DFT (PBEsol) gives trigonal scandium niobium germanide Sc19NbGe12 [P312] (remark: doubtful: the average over energy may be far from the value at the Fermi level itself, and can even change the other way) a DOS near EF (about ±0.4 eV) of 0.709 states/eV per atom. TASK predicts that the (11-20) surface of Mg2Cd3SeTe4 [R3m] (4.5 Å film) has an IP of 5.95 eV. SevenNet-0 (machine-learned potential) gives Ta10IrPd [P-1] a formation enthalpy of -0.21 eV per atom. DFT (PBEsol) gives a Zn-for-Ga substitution (ZnGa) in tetragonal Ga2S3 (gallium(III) sulfide) [I4_1md] (1 out of 16) an energy of substitution of 1.27 eV. vdW-DF3-opt2 gives S substituting for Se in CuAlSeTe [I212121] (1 in 8) a theoretical widest DOS gap near the Fermi level EF of 0.740 eV and a theoretical E_LUMO − E_HOMO of 0.740 eV. PBEsol+SOC predicts that tetragonal yttrium cobalt phosphide YCo2P2 [P4/nmm] has a DOS near EF (about ±0.2 eV) of 0.547 states/eV per atom, a highest spin magnetic moment among all atomic sites of 0.513 Bohr magnetons and a maximum on-site orbital magnetic moment (absolute value) of 0.025 Bohr magnetons. DFT (PBEsol) predicts that a (010)-oriented surface of orthorhombic NiSi (nickel monosilicide) [Pmmn] (9.8 Å thin film) has an electron work function of 4.98 eV. Experiment gives NiSi (Pnma) a work function of 4.84 eV (approximate value). vdW-DF-C09 predicts that a neutral vacancy on the Sb sublattice (VSb) in trigonal Zr6GeSb2 [P31m] (supercell size: 27 atoms) has a DOS near EF (about ±0.4 eV) of 0.694 states/eV per atom.